crystal  space group  system  theory  remark  result
monoclinic LaYSn2  Pm  -  DFT (r2SCAN)  -  V/N 30 Å3/atom
rhombohedral Sc2C3N6  R32  -  hybrid DFT (HSE06)  -  VRH shear modulus G 35.39 GPa; E_Hill 94.74 GPa; C11 104.4 GPa; C12 56.34 GPa; C13 89.41 GPa; C33 358.7 GPa
orthorhombic CuSnAsS4  Imma  -  DFT (PBEsol)  -  calculated HOMO-LUMO energy gap ΔEHL 0.070 eV
orthorhombic Ba2Mg5Ag5  Pmmm  -  WC  -  ΔEf -0.3 eV atom⁻¹
hexagonal AuCu2Sn3  P6_3/mmc  -  BEEF-vdW  -  DOS within ~0.4 eV of EF 0.361 states/eV per atom
monoclinic Hf3TiS4Se4  Cm  free-standing 2D crystal, 2 layers  r2SCAN+rVV10  -  calculated direct gap Eg,dir 0.504 eV
tetragonal MnIr3  I4/mmm  neutral iridium-on-manganese antisite (Ir_Mn), 32-atom cell  DFT (r2SCAN)  -  DOS within ~0.4 eV of EF 0.822 states/eV per atom; spin polarization near EF 2.43 %; M_tot per cell 3.001 μ_B; highest spin magnetic moment among all atomic sites 3.587 μ_B
alpha-Si3N4  P31c  silver replacing silicon (Ag_Si) (site 1 of 2), 1 in 24  hybrid DFT (HSE06)  -  unit-cell parameter a 7.786 angstrom; length of lattice vector c 5.663 angstrom; average distance from the impurity site to the 4 nearest atoms 2.035 angstrom; per-atom volume change ΔV/V0 1.554 %
monoclinic K2AgAuS2(010) slab  C2/m  6.3 Å film  DFT (PBEsol)  -  electron affinity χ 2.7 eV
monoclinic Ta4WSe10  Cm  -  r2SCAN+D3(BJ)  -  unit-cell parameter a 18.89 angstrom; unit-cell parameter b 3.417 angstrom; length of lattice vector c 10.19 angstrom; density ρ 8.649 g/cm^3; average nearest-neighbor distance 2.567 angstrom; conventional unit cell angle β 97.78 deg
Ti2TaNbC4  Pmmm  neutral C vacancy (next to 2 Nb, 2 Ta and 2 Ti), 32-atom cell  hybrid DFT (HSE06)  -  DOS within ~0.4 eV of EF 0.239 states/eV per atom
monoclinic Ba2Cu3VS6  C2/c  -  hybrid DFT (HSE06)  doubtful: it includes the strain energy of another functional's geometry  ΔEf -1.2 eV atom⁻¹
Ba2IrPt3Ge4  P-4m2  neutral Pt interstitial, 30-atom cell  r2SCAN+SOC  -  DOS within ~0.4 eV of EF 0.449 states/eV per atom
monoclinic Ag3Al  C2/c  neutral aluminum-on-silver antisite (Al_Ag) (next to 9 Ag and 3 Al), 32-atom cell, Ag-rich  PET-OMAD-S (machine-learned potential)  -  formation energy 0.1 eV
trigonal BaLa2Se3(10-10) slab  P-3m1  15.0 Å film  r2SCAN+rVV10  -  DOS within ~0.2 eV of EF 0.577 states/eV per atom
Sr2ZnGa2  C2/m  -  DFT (PBEsol)  -  unit-cell parameter a 10.85 angstrom; unit-cell parameter b 4.714 angstrom; length of lattice vector c 11.21 angstrom; density ρ 4.978 g/cm^3; average nearest-neighbor distance 2.841 angstrom; conventional unit cell angle β 117.9 deg
orthorhombic CoPtGeSi  Pmc2_1  -  DFT (r2SCAN)  -  DOS within ~0.4 eV of EF 0.239 states/eV per atom
monoclinic Cu5Sb(010) slab  C2/m  7.5 Å film  hybrid DFT (HSE06)  -  calculated energy band gap 0.0 eV
monoclinic Sc2Ge2Se5  Cm  -  r2SCANh  -  calculated largest eigenvalue gap in the neighborhood of the Fermi level 1.568 eV; calculated HOMO-LUMO energy gap ΔEHL 1.568 eV
cubic CsK3Au4  Im-3m  -  DFT (r2SCAN)  -  ΔEf -0.3 eV atom⁻¹
BaTiNiAs2  -  slab cut parallel to the (100) plane, about 12 Å thick, with Ta for the outermost Ti  DFT (PBEsol)  -  work function Φ 3.7 eV
monoclinic PbTi3O7  P2_1/m  silver replacing lead (Ag_Pb), 1 in 4  DFT-LDA  -  M_tot per cell 0.998 μ_B; highest spin magnetic moment among all atomic sites 0.366 μ_B
orthorhombic SnSi4C  Imm2  -  DFT (r2SCAN)  -  ΔEf 0.4 eV atom⁻¹
orthorhombic La7Bi3N2  Cmmm  -  BEEF-vdW  doubtful: it includes the strain energy of another functional's geometry  ΔEf -1.0 eV atom⁻¹